Computed values

Ca2Al2O5 (Fmmm), native aluminum interstitial, at the defect's most favorable μ limit; r2SCAN with HSE06 band edges (remark: further charges may be stable); formation energy with Fermi level in mid gap: -0.38 eV
LiBeP (P4/nmm), native beryllium interstitial, at the defect's most favorable μ limit; r2SCAN with HSE06 band edges (remark: further charges may be stable); formation energy with Fermi level in mid gap: 2.66 eV
Ga3Al2P3S3 (Pmm2), sulfur vacancy defect, Wyckoff site 1b, x = 0, y = 0.5, z = 0.22, growth conditions minimizing the defect formation energy; r2SCAN with HSE06 band edges (remark: further charges may be stable); formation energy with Fermi level in mid gap: 1.19 eV
Cu6Zn3As4S12 (R3), interstitial H, in the growth that favours it most; r2SCAN with HSE06 band edges; formation energy with Fermi level in mid gap: 1.59 eV